Calculated properties

When Si substituting for Al in Sc2Co3Al (space group R-3m) (1 in 4) is calculated with r2SCAN meta-GGA, the substitution energy is -1.1 eV.